Calculated properties

When cubic cobalt disilicide (space group #225) (C1 fluorite lattice, fully relaxed shear along [1̄1̄2] on the (111) plane) is calculated with DFT-r2SCAN, the Si–Si distance for the most elongated Si–Si neighbor pair under 0% shear strain is 2.656 angstrom, the Si–Si distance for the most elongated Si–Si neighbor pair under 1.4% shear strain is 2.685 angstrom, the Si–Si distance for the most elongated Si–Si neighbor pair under 3.5% shear strain is 2.730 angstrom, the Si–Si distance for the most elongated Si–Si neighbor pair under 7% shear strain is 2.814 angstrom and the Si–Si distance for the most elongated Si–Si neighbor pair under 10.5% shear strain is 2.912 angstrom.
When cubic silicon (space group #227) (relaxed (111)[112̄] shear, constant hydrostatic P = 4 GPa, stress and strain measured from the pressurized state) is calculated with DFT-r2SCAN, the Si–Si distance for the most elongated Si–Si neighbor pair under 38.5% shear strain is 2.385 angstrom and the Si–Si distance for the most elongated Si–Si neighbor pair under 42% shear strain is 2.392 angstrom.